{"compound": "Bi3Te4", "space_group": "R-3m", "system": "2D sheet, 2 layers", "method": "r2SCAN+D3(BJ)", "remark": "doubtful", "DOS within ~0.2 eV of EF [states/eV per atom]": 0.406}